Computed values

## bare Cu(111), reaction C3H7O* → C3H6O + H* at a full inhibitor layer of isopropanol (bound by iPrOH → C3H7O* + ½ H2; 3.4 per nm²), 1.48 nm² cell
rev-vdW-DF2//r2SCAN+rVV10 results
remark: r2SCAN+rVV10 missed its lab check on layers' densities and losses
activation barrier: 1.12 eV
reaction energy (to the adsorbed products): 0.48 eV
reaction energy (to the separated products): 0.87 eV
desorption energy of the gaseous product: 0.38 eV

## (101) face of α-cristobalite (SiO2) bearing 4.9 single silanol groups per square nanometer, tetrakis(ethylmethylamido)hafnium adsorbed, slab cell with a surface area of 1.63 nm²
transition-state theory on optB88-vdW//r2SCAN+rVV10 results
remark: not checked against measurements
Arrhenius activation energy of molecular desorption (250 °C): 1.37 eV
log10 of the rate constant of molecular desorption in s⁻¹ (150 °C): 3.8
log10 of the rate constant of molecular desorption in s⁻¹ (250 °C): 6.9
log10 of the rate constant of molecular desorption in s⁻¹ (350 °C): 9.0
log10 of the rate constant of molecular desorption in s⁻¹ (450 °C): 10.5

## amorphous Si3N4 surface with 4.3 NH2 nm⁻² and 4.3 NH nm⁻², HfCl4 adsorbed on a full inhibitor layer of phenol (bound by phenol → C6H5O* + H*; 1.7 per nm²), less one molecule per cell,, slab cell with a surface area of 1.16 nm²
transition-state theory on ωB97M-V//r2SCAN+rVV10 results
remark: not checked against measurements; one patch of a glass that a learned potential made; the slab has a lower form; with estimated vibrations
Arrhenius activation energy of molecular desorption (250 °C): 2.15 eV
log10 of the rate constant of molecular desorption in s⁻¹ (150 °C): -6.8
log10 of the rate constant of molecular desorption in s⁻¹ (250 °C): -1.9
log10 of the rate constant of molecular desorption in s⁻¹ (350 °C): 1.4

## amorphous HfO2 with an OH density of 6.7 per nm², holding the product of O-H* + WF6 → O-WF5* + HF, H2 adsorbed, slab cell with a surface area of 1.19 nm²
optB88-vdW//r2SCAN+rVV10 results
remark: not checked against measurements; one patch of a glass that a learned potential made; the precursor's own reaction is doubtful
molecular adsorption energy (negative if bound): -0.14 eV

## TiN(100) (clean surface), Mo(CO)6 adsorbed on a full inhibitor layer of octylphosphonic acid (bound by OctPO3H2 → PC8H18O3* + ½ H2; 5.0 per nm²), less one molecule per cell,, slab cell with a surface area of 1.78 nm²
optB88-vdW//r2SCAN+rVV10 results
remark: not checked against measurements
molecular adsorption energy (negative if bound): -0.70 eV

## bare (010) surface plane of NiSi (Pnma indexing, shortest cell edge along b), reaction MoO2Cl2 → MoO2Cl* + Cl*, 10 Pa gas pressure, 1.13 nm² cell
transition-state theory on rev-vdW-DF2//r2SCAN+rVV10 results
remark: this method missed its lab check on sticking probabilities; a higher saddle may lie on the way; a structure isn't fully relaxed; includes a rearrangement of the surface; its electronic state is in doubt; the adsorbed molecule has a nearly broken bond; the path was followed in a higher electronic state; the saddle may be that of another motion; the slab has a lower form
Arrhenius activation energy of the reaction from the adsorbed state (250 °C): 1.35 eV
log10 of the rate constant of the reaction from the adsorbed state in s⁻¹ (250 °C): -0.5
log10 of the forward rate per site in s⁻¹, ignoring the reverse reaction (250 °C): -0.5

## bare W(110), reaction WOCl4 → WOCl3* + Cl* at a full inhibitor layer of aniline (bound by aniline → C6H6N* + ½ H2; 2.7 per nm²), 1.48 nm² cell, gas at 10 Pa
transition-state theory on optB88-vdW//r2SCAN+rVV10 results
remark: not checked against measurements; each molecule is taken to wait as the bound ion; from a constrained structure, not a true saddle; with estimated vibrations
log10 of the reverse rate constant in s⁻¹ (400 °C): 9.4

## (110) face of silicon in which every outermost atom carries one hydrogen atom, reaction Si-H* + Hf(MeCp)2Me(OMe) → Si-Me* + HfH(MeCp)2(OMe) (Hf(MeCp)2Me(OMe) = methoxo(methyl)bis(methylcyclopentadienyl)hafnium), slab cell with a surface area of 1.25 nm²
optB88-vdW//r2SCAN+rVV10 results
remark: not checked against measurements
reaction energy (from the separated reactants to the adsorbed products): -1.13 eV
reaction energy (from the separated reactants to the separated products): -0.20 eV
desorption energy of the gaseous product: 0.93 eV

## bare Ru(0001) surface, reaction Ru(tmm)(CO)3 → Ru(tmm)(CO)2* + CO* (Ru(tmm)(CO)3 = tricarbonyl(trimethylenemethane)ruthenium) at a full inhibitor layer of (dimethylamino)dimethyl(octyl)silane (bound by SiMe2(nOct)(NMe2) → SiC12H28N* + ½ H2; 1.9 per nm²), less one molecule per cell,, slab cell with a surface area of 1.57 nm²
r2SCAN+rVV10 results
remark: not checked against measurements; the reference layer relaxed to a lower form
reaction energy (from the separated reactants to the adsorbed products): -3.54 eV

## MoOF4-reacted amorphous MoO3 (4.1 OH/nm², molybdenum native-oxide model), i.e. after O-H* + MoOF4 → O-MoOF3* + HF, reaction MoOF3* + H2 → MoHF3(OH)*, slab cell with a surface area of 1.46 nm²
optB88-vdW//r2SCAN+rVV10 results
remark: not checked against measurements; one patch of a glass that a learned potential made; the precursor's own reaction is doubtful
reaction energy (from the separated reactants to the adsorbed products): 1.05 eV

## a-Al2O3 slab with 7.2 surface OH per nm², MoO2Cl2 adsorbed on a full inhibitor layer of octylphosphonic acid (bound by OctPO3H2 → OctPO3H2*; 4.5 per nm²), less one molecule per cell,, 10 Pa gas pressure, 1.11 nm² cell
transition-state theory on r2SCAN+rVV10 results
remark: not checked against measurements; one patch of a glass that a learned potential made; the reference layer relaxed to a lower form; the slab has a lower form; with estimated vibrations
log10 of the equilibrium fractional coverage by the intact molecule, ignoring reactions (400 °C): -6.7

## bare Mo(110) surface, reaction CH3O3S* → CH3* + O3S* at a full inhibitor layer of methanesulfonic acid (bound by MeSO3H → CH3SO3* + ½ H2; 5.9 per nm²), slab cell with a surface area of 1.54 nm²
transition-state theory on optB88-vdW//r2SCAN+rVV10 results
remark: r2SCAN+rVV10 missed its lab check on layers' densities and losses; from a constrained structure, not a true saddle; its electronic state is in doubt; other bonds change too; the path was followed in a higher electronic state; the saddle may be that of another motion; with estimated vibrations
log10 of the rate constant of the forward reaction in s⁻¹ (250 °C): 1.7

## hydroxylated monoclinic ZrO2 (-111) surface with a bridging OH density of 4.5 nm⁻², tricarbonyl(cycloheptatriene)molybdenum adsorbed, 10 Pa gas pressure, 1.33 nm² cell
transition-state theory on HSE06-D3(BJ)//r2SCAN+rVV10 results
remark: not checked against measurements; a lower, reacted state exists; includes a rearrangement of the surface
log10 of the equilibrium fractional coverage by the intact molecule, ignoring reactions (250 °C): -3.8

## Cu2O(100) with a bridging OH density of 5.6 nm⁻², as a model of the native oxide on Cu, reaction O-[C6H11]* + HfCl4 → O-HfCl3* + [C6H11]Cl at a full inhibitor layer of 3-hexyne (bound by hexyne + H* → C6H11*; 2.8 per nm²), 10 Pa gas pressure, 1.43 nm² cell
transition-state theory on r2SCAN+rVV10 results
remark: not checked against measurements; a higher saddle may lie on the way; an unconfirmed saddle; other bonds change too; the separated products may be too high; with estimated vibrations
log10 of the net rate per site in s⁻¹, ignoring competing reactions (150 °C): -23.2
log10 of the net rate per site in s⁻¹, ignoring competing reactions (250 °C): -16.4
log10 of the net rate per site in s⁻¹, ignoring competing reactions (350 °C): -13.4

## Si0.5Ge0.5(100) with Si-OH and Ge-H on every dimer, zigzagging between the two sides of the row, reaction MoO2Cl2 → MoOCl2(H)* + O* (in which the surface's Si-Ge bond parts, with what it took from the surface in brackets, with further changes of bonds), slab cell with a surface area of 1.22 nm²
r2SCAN+rVV10 results
remark: this method missed its lab check on barriers; a lower, reacted state exists; one random arrangement of the alloy
activation barrier (from the adsorbed state): 0.95 eV

## bare C54-TiSi2(001), reaction Hf(MeCp)2Me2 → C14H19Hf* + H* (by C-H scission; Hf(MeCp)2Me2 = dimethylbis(methylcyclopentadienyl)hafnium), 1.57 nm² cell
RPBE//r2SCAN+rVV10 results
remark: r2SCAN+rVV10 missed its lab check on barriers; the slab has a lower form
transition-state energy (relative to the separated reactants): 1.12 eV

## Co(0001) at full monolayer H* coverage on fcc sites, reaction Ru(EtCp)2 → C14H17Ru* + H* (by C-H scission; Ru(EtCp)2 = bis(ethylcyclopentadienyl)ruthenium), 10 Pa gas pressure, 0.84 nm² cell
transition-state theory on r2SCAN+rVV10 results
remark: this method missed its lab check on sticking probabilities; another reaction may be faster; crowded by its periodic images
Arrhenius activation energy of the reaction from the adsorbed state (250 °C): 1.85 eV
log10 of the prefactor of the reaction from the adsorbed state in s⁻¹ (250 °C): 12.6
log10 of the rate constant of the reaction from the adsorbed state in s⁻¹ (250 °C): -5.2
log10 of the reverse rate constant in s⁻¹ (250 °C): 13.0
log10 of the reaction probability per collision (250 °C): -14.1

## bare Pt(111) surface, reaction Ru(EtCp)(NC4H4) → C11H12NRu* + H* (by C-H scission; Ru(EtCp)(NC4H4) = (ethylcyclopentadienyl)(pyrrolyl)ruthenium), 10 Pa gas pressure, 1.07 nm² cell
transition-state theory on optB88-vdW//r2SCAN+rVV10 results
remark: r2SCAN+rVV10 missed its lab check on sticking probabilities; a lower, reacted state exists; its electronic state is in doubt
log10 of the rate constant of the reaction from the adsorbed state in s⁻¹ (250 °C): 10.9
log10 of the reverse rate constant in s⁻¹ (250 °C): 6.0
log10 of the reaction probability per collision (250 °C): 0.0